Crystal, Symmetry, Case, Functional, Remark, Result
intermetallic AmBi, "R-3m, No. 166", -, LDA, -, DOS near EF (about ±0.4 eV) 2.314 states/eV per atom; largest atomic spin magnetic moment 6.251 μ_B
NiPbC2O6, "R-3m, No. 166", -, HSE, -, largest atomic spin magnetic moment 1.772 μ_B
intermetallic Sr2CoAl, "R3m, No. 160", -, AM05, -, calculated Eg 0.00 eV
LaYAl2O6 (lanthanum yttrium aluminum oxide), "Imm2, No. 44", uniaxially strained by +0.8% along [100], PET-OMat-S (machine-learned potential), -, V/N 10.9 Å³/atom
BaHg2, Imma, -, GGA-PBEsol, -, calculated Eg 0.00 eV
intermetallic VMnAl2, "P4/mmm, No. 123", -1.5% (001) biaxial strain, SevenNet-0 (machine-learned potential), -, V/N 13.8 Å³/atom
intermetallic Ni9ZnGa2, "P4/mmm, No. 123", -, r²SCAN, -, DOS near EF (about ±0.4 eV) 0.734 states/eV per atom; near-EF spin polarization -52.58 %; largest atomic spin magnetic moment 0.480 μ_B
Pt3Ga2, P-3m1, -, PET-MAD-S 1.6 (machine-learned potential), doubtful: this method may have relaxed the cell to another structure than the given one, V/N 16.1 Å³/atom
intermetallic PdCu2Cd2, "R-3m, No. 166", -, PET-OMat-S (machine-learned potential), -, elastic stiffness coefficient c44 15.21 GPa; VRH Poisson's ratio 0.436; longitudinal sound speed in the polycrystalline material 3.547 km s⁻¹; shear sound speed (polycrystalline) 1.196 km s⁻¹; Debye temperature from elastic constants 160.1 K
NbMoCr2N2 (niobium molybdenum chromium nitride), "P4mm, No. 99", -1% (001) biaxial strain, GGA-PBEsol, -, calculated Eg 0.00 eV
GaIn7P2As6, "Pmm2, No. 25", -1% (001) biaxial strain, GGA-PBEsol, -, strain energy per atom 1.423 meV per atom; avg. in-plane stress (+ = tension) -0.837 GPa
MgCdZn2S4 (magnesium cadmium zinc sulfide), "I-42m, No. 121", +2.25% (001) biaxial strain, r²SCAN, -, mh* (harmonic average over directions) 0.559 mₑ; strain energy per atom 4.470 meV per atom; avg. in-plane stress (+ = tension) 1.461 GPa
intermetallic Mn4RhPt, "F-43m, No. 216", -, GGA-PBEsol, not the ground state, magnetization M 0.67 μB/atom
TaNbC2 (tantalum niobium carbide), "C2/m, No. 12", "chemically ordered, C2/m", GGA-PBEsol, -, V/N 11.0 Å³/atom
C22H24S2, "P-1, No. 2", P = 0.5 GPa, LDA, doubtful, electron effective mass 5.95 mₑ
SnPb2Si13 (tin lead silicide), "P-42m, No. 111", +2.4% (001) biaxial strain, SG4, -, strain energy per atom 9.802 meV per atom; avg. in-plane stress (+ = tension) 2.811 GPa